When CdBeSe₂ (110) (Pna2₁, No. 33) is calculated with r²SCAN, the surface energy is 0.37 J/m².
We ran r²SCAN on V₉Os₃Ir₂B₂₂ (10-11) (P-6m2, No. 187) and found that its surface energy is 3.38 J/m².
When MnRu (211) (Pm-3m, No. 221) is calculated with r²SCAN, the surface energy is 2.66 J/m².
When NiPd₂Ag (102) (P4/mmm, No. 123) is calculated with r²SCAN, the surface energy is 1.34 J/m².
When Y₂O₂Se (001) (I4/mmm, No. 139) is calculated with r2SCAN+rVV10, the surface energy is 1.11 J/m².
We ran r²SCAN on Hf₈C₂N₃ (20-1) (C2/m, No. 12) and found that its surface energy is 2.35 J/m².
When Na₂HgSn (11-20) (P6₃/mmc, No. 194) is calculated with r2SCAN+rVV10, the surface energy is 0.53 J/m².
When Sr₃NiPd₈ (0001) (R3m, No. 160) is calculated with r²SCAN, the surface energy is 1.02 J/m².